[hybrid DFT (HSE06)] diamond-cubic Ge, Geᵢ, at the measured lattice, charge +1, spin 1/2, about Cs symmetry, nucleus: Ge with 4 Ge at 2.41 to 2.44 Å, 7.33 Å from the atom with the most spin (remark: this charge is never the stable one; the isotropic part lacks core polarization): ⁷³Ge Fermi contact hyperfine interaction = -9.15 MHz, ⁷³Ge dipolar hyperfine constant T (A∥ = a_iso + 2T) = -1.52 MHz
[hybrid DFT (HSE06)] zinc-blende SiGe (F-43m), interstitial Ge, an ordered alloy, charge +1, spin 1/2, about Cs symmetry, nucleus: Ge with 4 Ge at 2.44 to 2.60 Å and 1 Si at 2.47 Å, part of the defect, 2.47 Å from the atom with the most spin (remark: this charge is never the stable one; the isotropic part lacks core polarization): ⁷³Ge Fermi contact hyperfine interaction = -33.1 MHz, ⁷³Ge dipolar hyperfine constant T (A∥ = a_iso + 2T) = -1.61 MHz